DFT results

We ran rev-vdW-DF2 on the reaction SiH2N(C(CH3)(NCH(CH3)2))(CH(CH3)2)* → iPr-amd* + SiH2* on Co(0001) (iPr-amd: N,N'-diisopropylacetamidinate) (remark: this method missed its lab check; the barrier may be far too high, as the path may not begin at the reactant's lowest pose; further bonds break past the saddle) and found that its energy barrier for the surface reaction from the adsorbed initial state is 1.09 eV.
When the reaction HfCl4 → HfCl3* + Cl* at a full inhibitor layer of benzenethiol (bound by PhSH → C6H5* + S* + ½ H2; 1.9 per nm²) on pristine Ru(0001) (in-plane cell area 1.57 nm²) is calculated with r²SCAN+rVV10 (remark: not checked against measurements; a higher saddle may lie on the way; from a constrained structure, not a true saddle; the inhibitors move aside, over an unknown barrier), the E_TS relative to the separated reactants is -0.19 eV, the barrier height measured from the adsorbed state is 0.59 eV and the ΔE_TS = E_TS(with inhibitor) − E_TS(without inhibitor), best site on each surface is 2.63 eV.
When ZnO (wurtzite), Cd content 25% of cation sites (relaxed lattice parameters and positions (zero stress), one Zn36Cd12O48 SQS, no configurational averaging) is calculated with r²SCAN+rVV10, the cell volume normalised by the number of cation sites is 25.30 Å3, the axial ratio c/a is 1.597 and the average internal parameter u is 0.3824.
When an adlayer of PtCp on Si-terminated PtSi(011) (axes b < a < c) (slab cell with a surface area of 1.58 nm²) is calculated with optB88-vdW//rev-vdW-DF2 (remark: not checked against measurements; lies above a mixture of thinner and denser layers in rev-vdW-DF2), the mean formation energy per adsorbate at 1.3 per nm², against Pt(s), CH4(g) and H2(g) is 5.19 eV.
When an In atom (neighbours O at 2.15, 2.20, 2.23, 2.31, 2.31 and 2.42 Å; nearest metal Zn at 2.99 Å; 2.22 Å from the defect) at an O vacancy (charge +1; the missing O was bonded to 1 In and 3 Zn; nearest metals Zn at 1.9 Å, Zn at 2.0 Å, Zn at 2.1 Å, In at 2.2 Å and Zn at 3.1 Å) in In-Zn-O in the amorphous phase (In:Zn at. ratio 1:3) is calculated with r²SCAN (remark: a learned potential made the glass; it may ionize in a larger cell; this form is never the stable one in HSE06), the N_s↑ − N_s↓ in the atom's PAW sphere is 0.010 electrons, the on-site p spin magnetisation within the PAW radius is 0.010 electrons and the l = 2 spin population in the atom's PAW augmentation sphere is 0.006 electrons.
When the gas-phase dissociative electron attachment e⁻ + In(allyl)Me2 → InMe2 + allyl⁻ is calculated with ωB97M-V//ωB97X-D3(BJ) (remark: not checked against measurements), the thermochemical threshold E_th(0 K) is 1.61 eV.
When the gas-phase ligand exchange Cu(dmap)2 + BH3 → CuH(dmap) + BH2OCH(CH2N(CH3)2)(CH3) (dmap: 1-dimethylamino-2-propoxide) is calculated with transition-state theory with Eckart tunneling on ωB97M-V//ωB97X-D3(BJ) (remark: not checked against measurements; in ωB97M-V at 300 °C it's limited by collisions, so only an upper bound; overstated, as the saddle lies below the reactants), the log10 of the ratio of reaction rate to collision rate at 100 °C in the high-pressure limit is 0.0, the log10 of the ratio of reaction rate to collision rate at 200 °C in the high-pressure limit is 0.0, the log10 of the ratio of reaction rate to collision rate at 300 °C in the high-pressure limit is 0.0 and the log10 of the ratio of reaction rate to collision rate at 400 °C in the high-pressure limit is -0.2.
When a two-atom system of uncharged S and Sc in free space (lowest-energy electronic solution found, vs. two non-interacting atoms) is calculated with scalar-relativistic ωB97M-V (remark: not checked against measurements), the interaction energy ΔE_int at 1.6 Å is 1.967 eV, the interaction energy ΔE_int at 1.8 Å is -2.702 eV and the interaction energy ΔE_int at 2 Å is -4.399 eV.
We ran ωB97M-V/SMD//B3LYP-D4 with no outer waters on YF(H2O)7²⁺ (aq) (snub disphenoid, spin singlet) and found that its Wiberg bond index (WBI) between Y and F is 0.60, its smallest Wiberg bond order among the Y–OH2 bonds is 0.27 and its maximum yttrium–water bond order (Wiberg) is 0.31.
We ran r²SCAN on a Ga atom (neighbours O at 1.83, 1.86, 1.87 and 1.91 Å; nearest metal Zn at 2.84 Å; 3.62 Å from the defect) at an O vacancy (charge +1; the missing O was bonded to 1 Ga and 2 Zn; nearest metals Zn at 1.6 Å, Ga at 1.8 Å, Zn at 2.4 Å, Ga at 3.2 Å and Zn at 3.4 Å) in Ga-Zn-O in the amorphous phase (Ga:Zn at. ratio 1:2) (remark: not checked against measurements; a learned potential made the glass; this method's Ga and In couplings were 30 to 70% too small in two measured radicals; the isotropic part lacks core polarization; this form is never the stable one in HSE06) and found that its isotropic component of the ⁶⁹Ga hyperfine coupling tensor is -17.8 MHz, its smallest-magnitude principal value of the ⁶⁹Ga hyperfine tensor is -16.7 MHz, its intermediate-magnitude ⁶⁹Ga A-tensor principal component is -17.9 MHz and its principal value of A(⁶⁹Ga) with the largest magnitude is -18.8 MHz.
We ran optB88-vdW//r²SCAN+rVV10 on the reaction [C4H9O3P]H* + HfI4 → [C4H9O3P]HfI3* + HI at a full inhibitor layer of butylphosphonic acid (bound by BuPO3H2 + OH* → PC4H10O3* + H2O; 3.4 per nm²), less one molecule per cell, on amorphous SiO2 with 4.1 OH per nm² (1.45 nm² cell) (remark: not checked against measurements; a chelated product may be lower; one patch of a glass that a learned potential made; the slab has a lower form) and found that its E(separated products) − E(separated reactants) is -1.26 eV.
We ran r²SCAN on r²SCAN+rVV10 geometries on one Xe atom in OSG (SiCOH) with one methyl group per three Si atoms (modeled as Si30C10O55H30) (energetically preferred site in one glass model, centered 2.55 Å from the nearest atom of the unperturbed network, closest approach Xe–H at 3.04 Å) (remark: not checked against measurements; the glass is a bond-switching model) and found that its incorporation energy relative to the isolated gas species (negative if bound) is 0.04 eV.
When the first transition state in the aqueous cleavage of the Ga-O bond of [Ga(OH)3-OSi(OH)3]⁻ (a cluster model of a silicate of Ga) by HF (3 further explicit waters, etchant at 1 mol/L, a path on which the metal first binds the new group; at this point: Ga-F forms) is calculated with B3LYP-D4/C-PCM, the d(Ga–O) for the bond to the leaving group is 1.841 angstrom, the imaginary frequency magnitude is 93 cm-1, the bond-forming Ga–F distance is 2.735 angstrom and the bond angle between the attacking and departing groups is 86 degrees.
We ran HSE06 on the N_O defect in a-In-Ga-Zn-O with a cation ratio of In:Ga:Zn = 3:1:2 (host O site with Zn/In/Zn/In neighbours originally at 1.93/2.17/2.22/2.26 Å) (remark: a learned potential made the glass; not checked against measurements, and a related check on crystals missed; one site in one model) and found that its (-1/+1) defect level above the top of the valence band is 1.58 eV.
We ran r²SCAN + T-matrix and Boltzmann transport on the point defect H_i in zinc-blende Ge0.5Si0.5 (modeled as ordered, q = -1 defects at 1E20/cm³, no phonon scattering by electrons or holes) (remark: this method missed its lab check on dopants that give free carriers; the real, disordered material conducts heat much less well) and found that its phononic thermal conductivity k_ph at 200 K is 116 W/mK, its phononic thermal conductivity k_ph at 400 K is 64.2 W/mK and its phononic thermal conductivity k_ph at 600 K is 45.4 W/mK.
When MoO2Cl2 adsorbed on a full inhibitor layer of pyridine (bound by pyridine → C5H4N* + ½ H2; 4.5 per nm²), less one molecule per cell, on clean TiN (100) facet (in-plane cell area 1.78 nm²) is calculated with r²SCAN+rVV10 (remark: not checked against measurements; the adsorbed precursor is ionized, so this holds only at about one per cell), the E_ads of the molecule (negative = bound) is -1.29 eV.